With transition-state theory on HSE06-D3(BJ)//r2SCAN+rVV10, we obtain for the reaction [C2H3O2]* + AlMe3 → Me* + [C2H3O2]AlMe2 (AlMe3 = trimethylaluminium) at a full inhibitor layer of acetic acid (bound by AcOH + OH* → C2H3O2* + H2O; 3.4 per nm²), less one molecule per cell, on a-SiO₂ (4.1 OH/nm²) (in-plane cell area 1.45 nm², pressure of the gas 10 Pa) (remark: not checked against measurements; from a constrained structure, not a true saddle; one patch of a glass that a learned potential made; the slab has a lower form; with estimated vibrations) a log10 of the rate constant from the adsorbed state in s⁻¹ at 250 °C of 2.0.

With transition-state theory on optB88-vdW//r2SCAN+rVV10, we obtain for the reaction Mo(NMe2)4 → Mo(NMe2)3* + NMe2* (Mo(NMe2)4 = tetrakis(dimethylamido)molybdenum) on Ru (0001), bare (in-plane cell area 1.01 nm², pressure of the gas 10 Pa) (remark: r2SCAN+rVV10 missed its lab check on sticking probabilities; a structure isn't fully relaxed; crowded by its periodic images; the path was followed in a higher electronic state; with estimated vibrations) a log10 of the rate constant from the adsorbed state in s⁻¹ at 250 °C of 10.3.

With transition-state theory on ωB97M-V//r2SCAN+rVV10, we obtain for the reaction Hf(NMe2)4 → HfC6H18N3* + C2H6N(H)* (in which the surface's O-H bond parts, with what it took from the surface in brackets; Hf(NMe2)4 = tetrakis(dimethylamido)hafnium) on hydroxylated monoclinic HfO₂(-111) slab with a terminal OH density of 2.3 nm⁻² and a bridging OH density of 2.3 nm⁻² (in-plane cell area 1.31 nm², pressure of the gas 10 Pa) (remark: r2SCAN+rVV10 missed its lab check on sticking probabilities; with estimated vibrations) a log10 of the rate constant from the adsorbed state in s⁻¹ at 250 °C of 0.4.

Calculations on the reaction Ru(chd)(CO)3 → RuC9H8O3(NH2)* (in which the surface's Si-N bond parts, with what it took from the surface in brackets; Ru(chd)(CO)3 = tricarbonyl(1,3-cyclohexadiene)ruthenium) at a full inhibitor layer of acetylacetone (enol) (bound by Hacac + NH2* → C5H7O2* + NH3; 3.4 per nm²) on a-Si₃N₄ slab terminated by NH₂ (4.3 nm⁻²) and NH (4.3 nm⁻²) (in-plane cell area 1.16 nm², pressure of the gas 10 Pa) with transition-state theory on HSE06-D3(BJ)//r2SCAN+rVV10 (remark: not checked against measurements; from a constrained structure, not a true saddle; its edge-sharing tetrahedra may be unusually reactive; one patch of a glass that a learned potential made; the slab has a lower form; with estimated vibrations) yield a log10 of the rate constant from the adsorbed state in s⁻¹ at 250 °C of -33.6.